Crystal; Symmetry; Theory; Remark; net magnetization [μB/atom]
BaGdPd2P2; P63/mmc; r2SCAN meta-GGA; the magnetic order is undecided; 0.00